Computed values

Ta3Ir6Cu2Au (Immm) | DFT-r2SCAN | average distance from Au to its 12 nearest neighbors: 2.802 Å
Ta3AgAu2 (C2/m) | DFT-PBEsol | average distance from Au to its 12 nearest neighbors: 2.883 Å | average distance from Ag to its 12 nearest neighbors: 2.882 Å
CuAu2Ag6Sn3 (C2/m) | DFT-PBEsol | average distance from Au to its 12 nearest neighbors: 2.946 Å | average distance from Cu to its 12 nearest neighbors: 2.905 Å
AgAu3Al (Cm) | DFT-PBEsol | average distance from Au to its 12 nearest neighbors: 2.870 Å | average distance from Ag to its 12 nearest neighbors: 2.874 Å
V2Ru2Pt3Au (Fmmm) | DFT-r2SCAN (remark: doubtful) | average distance from Au to its 12 nearest neighbors: 2.742 Å
CuAu3Ag8 (C2/m) | DFT-r2SCAN | average distance from Au to its 12 nearest neighbors: 2.891 Å | average distance from Cu to its 12 nearest neighbors: 2.847 Å